Simulation summary

Q: What does SOGGA give for Ni1 Pd3 Pt3 Sn1 (#38) (remark: doubtful: the average over energy may be far from the value at the Fermi level itself, and can even change the other way)?
A: The density of states within about 0.4 eV of the Fermi level is 1.243 states/eV per atom.

Task: estimate the DFT (PBEsol) result for a Sn dopant on a Si site (site 3 of 3) in 5H-CaAlSi (#187) (1 in 20).
Answer: density of states within about 0.4 eV of the Fermi level 0.327 states/eV per atom

Q: What does hybrid DFT (HSE06) give for a neutral Pd vacancy in ScTiPd2 (P4/mmm) (32-atom cell)?
A: The density of states within about 0.4 eV of the Fermi level is 0.692 states/eV per atom.

Q: What does HSE12s give for a Ge dopant on a Ni site in Ni2 Si2 Zr1 (#139) (1 in 10)?
A: The density of states within about 0.4 eV of the Fermi level is 0.290 states/eV per atom.

Task: estimate the DFT (PBEsol) result for Br substituting for C in V2AlC MAX phase (P63/mmc) (1 in 8).
Answer: density of states within about 0.4 eV of the Fermi level 0.638 states/eV per atom

Task: estimate the DFT (PBEsol) result for the neutral Si vacancy (next to 4 Si, 1 Ti and 3 V) in Si4 Ti1 V1 (#12) (36-atom cell) (remark: doubtful: it relaxed to a cell whose proportions differ from the given one's by over 8%).
Answer: density of states within about 0.4 eV of the Fermi level 0.395 states/eV per atom

Task: estimate the r2SCAN+SOC result for a Cu dopant on a Pd site in Ir9 Pd1 W2 (#123) (1 in 4).
Answer: density of states within about 0.4 eV of the Fermi level 0.621 states/eV per atom

Task: estimate the DFT (r2SCAN) result for a Sn dopant on an Al site in Al4 Fe8 U1 (#12) (1 in 8) (remark: doubtful).
Answer: density of states within about 0.4 eV of the Fermi level 0.712 states/eV per atom, spin polarisation near the Fermi level -40.59 %, net spin moment of the cell 29.73 μB and largest spin moment on one atom 2.574 μB

Task: estimate the rVV10 result for the neutral S vacancy (site 4 of 4) in Mo1 S8 V1 W2 (#44) (24-atom cell).
Answer: density of states within about 0.4 eV of the Fermi level 0.313 states/eV per atom, spin polarisation near the Fermi level -3.84 %, net spin moment of the cell 0.757 μB and largest spin moment on one atom 0.373 μB

Task: estimate the MVS result for Sb substituting for Cr in WCr4Ga (F-43m) (1 in 16).
Answer: density of states within about 0.4 eV of the Fermi level 0.656 states/eV per atom

Task: estimate the DFT-LDA result for a neutral Pd-on-Mg antisite defect (next to 7 Mg and 7 Pd) in Mg4 Pd3 (#148) (28-atom cell).
Answer: density of states within about 0.4 eV of the Fermi level 0.399 states/eV per atom

Task: estimate the HSEsol result for N2 Te1 Zr2 (#194).
Answer: density of states within about 0.4 eV of the Fermi level 0.065 states/eV per atom